LMBJ gives 4H-GeC (P63mc) (-4.5% uniaxial strain along [0001], other dimensions held) a CBM effective mass of 0.37 mₑ.
DFT (PBEsol) gives ordered ZnSn0.5Ge0.5O3 (R3, No. 146) a CBM effective mass of 0.20 mₑ.
TM gives C6H18BGaO (P2_1/c, No. 14) (under 0.5 GPa pressure) a CBM effective mass of 0.92 mₑ.
Experimentally, unstrained Bi2Te3 (tetradymite, R-3m) has an electron mass of 0.58 m_e (density-of-states). HLE17 predicts that rhombohedral Bi2Te3 (R-3m, No. 166) (+0.8% strain applied along the [0001] axis) has a CBM effective mass of 0.15 mₑ.